We ran LDA on Mg2Cd2CaZnO6 in Cm, no. 8 and found that its conduction-band effective mass is 0.23 m0.
When InGaSe2 (indium gallium selenide) in R3m, no. 160 is calculated with PBE+D3(BJ), the conduction-band effective mass is 0.07 m0.
We ran GGA-PBE on In2AlGaO6 (indium aluminum gallium oxide) in R3, no. 146 and found that its conduction-band effective mass is 0.22 m0.
When Ti4NiPt3Si4 (titanium nickel platinum silicide) in P-43m, no. 215 is calculated with GGA-PBEsol, the conduction-band effective mass is 1.35 m0.
When Al4BSb3As2 in Cm, no. 8 is calculated with PBE+D4 (remark: doubtful), the conduction-band effective mass is 0.24 m0.
We ran LDA on RbAlHf2SO5 in Pmmm, no. 47 and found that its conduction-band effective mass is 0.45 m0.
We ran PBE+D3 on In3Al2As5 (indium aluminum arsenide) in Imm2, no. 44 and found that its conduction-band effective mass is 0.05 m0.
We ran LDA on a 2D slab of WSeTe in P6_3mc, no. 186 (2 ML) and found that its conduction-band effective mass is 0.36 m0.